We ran r²SCAN on RhRu5Y6 (space group Immm) and found that its 44 component of the elastic stiffness tensor in Voigt notation is 40.0 GPa, its 55 component of the elastic stiffness tensor in Voigt notation is 72.6 GPa and its 66 component of the elastic stiffness tensor in Voigt notation is 40.0 GPa.
We ran r²SCAN+rVV10 on Y6SbAs2Te3 (space group C2/m) and found that its 44 component of the elastic stiffness tensor in Voigt notation is 74.6 GPa, its 55 component of the elastic stiffness tensor in Voigt notation is 37.6 GPa, its 66 component of the elastic stiffness tensor in Voigt notation is 32.6 GPa, its 15 component of the elastic stiffness tensor in Voigt notation is 18.3 GPa, its 25 component of the elastic stiffness tensor in Voigt notation is -9.6 GPa and its 35 component of the elastic stiffness tensor in Voigt notation is -7.3 GPa.
We ran r²SCAN+rVV10 on Sr4LaTe5 (space group I4/mmm) and found that its 11 component of the elastic stiffness tensor in Voigt notation is 72.8 GPa, its 12 component of the elastic stiffness tensor in Voigt notation is 41.6 GPa, its 13 component of the elastic stiffness tensor in Voigt notation is 10.4 GPa, its 33 component of the elastic stiffness tensor in Voigt notation is 98.6 GPa, its 44 component of the elastic stiffness tensor in Voigt notation is 16.0 GPa and its 66 component of the elastic stiffness tensor in Voigt notation is 46.8 GPa.
We ran r²SCAN on PtSi (space group Cmcm) and found that its 11 component of the elastic stiffness tensor in Voigt notation is 106 GPa, its 12 component of the elastic stiffness tensor in Voigt notation is 114 GPa, its 13 component of the elastic stiffness tensor in Voigt notation is 100 GPa, its 22 component of the elastic stiffness tensor in Voigt notation is 359 GPa, its 23 component of the elastic stiffness tensor in Voigt notation is 168 GPa and its 33 component of the elastic stiffness tensor in Voigt notation is 303 GPa.
When ZnGa2Se3S (space group P1) is calculated with r²SCAN, the 11 component of the elastic stiffness tensor in Voigt notation is 68.5 GPa, the 12 component of the elastic stiffness tensor in Voigt notation is 32.1 GPa, the 13 component of the elastic stiffness tensor in Voigt notation is 35.8 GPa, the 22 component of the elastic stiffness tensor in Voigt notation is 67.8 GPa, the 23 component of the elastic stiffness tensor in Voigt notation is 35.6 GPa and the 33 component of the elastic stiffness tensor in Voigt notation is 73.0 GPa.
We ran r²SCAN on In4IrLa2Ru (space group Amm2) and found that its 11 component of the elastic stiffness tensor in Voigt notation is 93.1 GPa, its 12 component of the elastic stiffness tensor in Voigt notation is 87.5 GPa, its 13 component of the elastic stiffness tensor in Voigt notation is 64.1 GPa, its 22 component of the elastic stiffness tensor in Voigt notation is 122 GPa, its 23 component of the elastic stiffness tensor in Voigt notation is 47.6 GPa and its 33 component of the elastic stiffness tensor in Voigt notation is 133 GPa.
We ran r²SCAN on Au8CaMg2 (space group C2/m) and found that its 11 component of the elastic stiffness tensor in Voigt notation is 139 GPa, its 12 component of the elastic stiffness tensor in Voigt notation is 94.4 GPa, its 13 component of the elastic stiffness tensor in Voigt notation is 80.8 GPa, its 22 component of the elastic stiffness tensor in Voigt notation is 134 GPa, its 23 component of the elastic stiffness tensor in Voigt notation is 92.0 GPa and its 33 component of the elastic stiffness tensor in Voigt notation is 137 GPa.
We ran r²SCAN on CrRh2Zn (space group P4/mmm) and found that its 11 component of the elastic stiffness tensor in Voigt notation is 249 GPa, its 12 component of the elastic stiffness tensor in Voigt notation is 184 GPa, its 13 component of the elastic stiffness tensor in Voigt notation is 165 GPa, its 33 component of the elastic stiffness tensor in Voigt notation is 273 GPa, its 44 component of the elastic stiffness tensor in Voigt notation is 125 GPa and its 66 component of the elastic stiffness tensor in Voigt notation is 133 GPa.
We ran r²SCAN on Pd14InBi (space group P4/mmm) and found that its 11 component of the elastic stiffness tensor in Voigt notation is 228 GPa, its 12 component of the elastic stiffness tensor in Voigt notation is 112 GPa, its 13 component of the elastic stiffness tensor in Voigt notation is 160 GPa, its 33 component of the elastic stiffness tensor in Voigt notation is 192 GPa, its 44 component of the elastic stiffness tensor in Voigt notation is 72.3 GPa and its 66 component of the elastic stiffness tensor in Voigt notation is 25.3 GPa.
We ran r²SCAN on CSTi3 (space group Cmcm) and found that its 44 component of the elastic stiffness tensor in Voigt notation is 78.5 GPa, its 55 component of the elastic stiffness tensor in Voigt notation is 127 GPa and its 66 component of the elastic stiffness tensor in Voigt notation is 140 GPa.
We ran r²SCAN on S3Zr2 (space group C2/m) and found that its 44 component of the elastic stiffness tensor in Voigt notation is 55.4 GPa, its 55 component of the elastic stiffness tensor in Voigt notation is 61.5 GPa, its 66 component of the elastic stiffness tensor in Voigt notation is 52.1 GPa, its 15 component of the elastic stiffness tensor in Voigt notation is -25.1 GPa, its 25 component of the elastic stiffness tensor in Voigt notation is 22.1 GPa and its 35 component of the elastic stiffness tensor in Voigt notation is -3.6 GPa.
We ran r²SCAN on Ba3Zn9Al2 (space group Immm) and found that its 11 component of the elastic stiffness tensor in Voigt notation is 80.6 GPa, its 12 component of the elastic stiffness tensor in Voigt notation is 35.8 GPa, its 13 component of the elastic stiffness tensor in Voigt notation is 29.6 GPa, its 22 component of the elastic stiffness tensor in Voigt notation is 67.4 GPa, its 23 component of the elastic stiffness tensor in Voigt notation is 34.4 GPa and its 33 component of the elastic stiffness tensor in Voigt notation is 35.3 GPa.
When Ge2Y2Zn (space group C2/m) is calculated with r²SCAN, the 11 component of the elastic stiffness tensor in Voigt notation is 141 GPa, the 12 component of the elastic stiffness tensor in Voigt notation is 54.8 GPa, the 13 component of the elastic stiffness tensor in Voigt notation is 33.2 GPa, the 22 component of the elastic stiffness tensor in Voigt notation is 151 GPa, the 23 component of the elastic stiffness tensor in Voigt notation is 57.4 GPa and the 33 component of the elastic stiffness tensor in Voigt notation is 166 GPa.
When Ca6Te5 (space group C2/m) is calculated with r²SCAN+rVV10, the 44 component of the elastic stiffness tensor in Voigt notation is 27.8 GPa, the 55 component of the elastic stiffness tensor in Voigt notation is 29.0 GPa, the 66 component of the elastic stiffness tensor in Voigt notation is 22.9 GPa, the 15 component of the elastic stiffness tensor in Voigt notation is -7.7 GPa, the 25 component of the elastic stiffness tensor in Voigt notation is 6.6 GPa and the 35 component of the elastic stiffness tensor in Voigt notation is -0.1 GPa.
When Au3Ca6Ge5 (space group Cm) is calculated with r²SCAN, the 46 component of the elastic stiffness tensor in Voigt notation is 2.1 GPa.
When C16H10Br2F4N6O2 (space group P-1) is calculated with r²SCAN+rVV10, the 11 component of the elastic stiffness tensor in Voigt notation is 23.4 GPa, the 12 component of the elastic stiffness tensor in Voigt notation is 8.6 GPa, the 13 component of the elastic stiffness tensor in Voigt notation is 20.4 GPa, the 22 component of the elastic stiffness tensor in Voigt notation is 25.8 GPa, the 23 component of the elastic stiffness tensor in Voigt notation is 7.6 GPa and the 33 component of the elastic stiffness tensor in Voigt notation is 24.6 GPa.
When Ge3La2Ni4Rh (space group P-4m2) is calculated with r²SCAN, the 11 component of the elastic stiffness tensor in Voigt notation is 175 GPa, the 12 component of the elastic stiffness tensor in Voigt notation is 83.0 GPa, the 13 component of the elastic stiffness tensor in Voigt notation is 117 GPa, the 33 component of the elastic stiffness tensor in Voigt notation is 162 GPa, the 44 component of the elastic stiffness tensor in Voigt notation is 50.0 GPa and the 66 component of the elastic stiffness tensor in Voigt notation is 28.6 GPa.
We ran r²SCAN on La2LiO6Re (space group P21/c) and found that its 11 component of the elastic stiffness tensor in Voigt notation is 198 GPa, its 12 component of the elastic stiffness tensor in Voigt notation is 89.0 GPa, its 13 component of the elastic stiffness tensor in Voigt notation is 79.3 GPa, its 22 component of the elastic stiffness tensor in Voigt notation is 117 GPa, its 23 component of the elastic stiffness tensor in Voigt notation is 72.1 GPa and its 33 component of the elastic stiffness tensor in Voigt notation is 198 GPa.
When GeOS2Sr (space group P212121) is calculated with r²SCAN, the 44 component of the elastic stiffness tensor in Voigt notation is 22.4 GPa, the 55 component of the elastic stiffness tensor in Voigt notation is 26.2 GPa and the 66 component of the elastic stiffness tensor in Voigt notation is 20.7 GPa.
When C18H20MnN4O6S2 (space group P-1) is calculated with r²SCAN+rVV10, the 24 component of the elastic stiffness tensor in Voigt notation is 24.2 GPa, the 25 component of the elastic stiffness tensor in Voigt notation is -13.6 GPa, the 26 component of the elastic stiffness tensor in Voigt notation is -17.1 GPa, the 34 component of the elastic stiffness tensor in Voigt notation is 13.1 GPa, the 35 component of the elastic stiffness tensor in Voigt notation is -5.5 GPa and the 36 component of the elastic stiffness tensor in Voigt notation is -7.1 GPa.
We ran r²SCAN on Al4Ca3Si2 (space group C2/m) and found that its 11 component of the elastic stiffness tensor in Voigt notation is 87.5 GPa, its 12 component of the elastic stiffness tensor in Voigt notation is 30.1 GPa, its 13 component of the elastic stiffness tensor in Voigt notation is 29.4 GPa, its 22 component of the elastic stiffness tensor in Voigt notation is 145 GPa, its 23 component of the elastic stiffness tensor in Voigt notation is 37.1 GPa and its 33 component of the elastic stiffness tensor in Voigt notation is 107 GPa.
We ran r²SCAN on ScAg2Al (space group P63/mmc) and found that its 11 component of the elastic stiffness tensor in Voigt notation is 172 GPa, its 12 component of the elastic stiffness tensor in Voigt notation is 79.8 GPa, its 13 component of the elastic stiffness tensor in Voigt notation is 54.6 GPa, its 33 component of the elastic stiffness tensor in Voigt notation is 177 GPa and its 44 component of the elastic stiffness tensor in Voigt notation is 39.9 GPa.
When Na2Cu2Si4O11·2H2O (space group P-1) is calculated with r²SCAN, the 44 component of the elastic stiffness tensor in Voigt notation is 21.5 GPa, the 55 component of the elastic stiffness tensor in Voigt notation is 44.5 GPa, the 66 component of the elastic stiffness tensor in Voigt notation is 46.8 GPa, the 14 component of the elastic stiffness tensor in Voigt notation is 4.2 GPa, the 15 component of the elastic stiffness tensor in Voigt notation is -17.6 GPa and the 16 component of the elastic stiffness tensor in Voigt notation is 1.7 GPa.
When MnPdRhSe4 (space group Cm) is calculated with r²SCAN, the 46 component of the elastic stiffness tensor in Voigt notation is 2.0 GPa.